DFT results

We ran HSE06 on r2SCAN geometries on a Ga atom (bonded to 4 O at 1.79 to 1.89 Å) in amorphous InGaZnO4 (cooled at 3 K/ps) (defect-free, quenched sample 4) (remark: such values missed their lab check; a learned potential made the glass) and found that its ⁷¹Ga QCC (C_Q) is -15.6 MHz.